Simulation summary

At the r²SCAN+rVV10 level, the (10-14) face of CaBa4S5 in R-3m (terminated by a half-occupied layer of CaS over Ba) shows an outer atoms move out from slab middle (S) of -0.01 Å and an outer atoms move out from slab middle (Ca) of -0.65 Å.
According to r2SCAN, the (30-1) face of Mg2Si2As3P in C2 (terminated by As over Mg2Si2AsP) has an outer atoms move out from slab middle (As) of 0.30 Å.
According to r2SCAN, the (100) surface of Ba2PdF6 in Cmce (ending in half a plane of Pd over 2 F) has an outer atoms move out from slab middle (Pd) of -1.16 Å.
According to r2SCAN, the (110) face of InAg5F8 in C2/m (terminated by a half-occupied layer of Ag over Ag and F) has an outer atoms move out from slab middle (Ag) of -0.48 Å.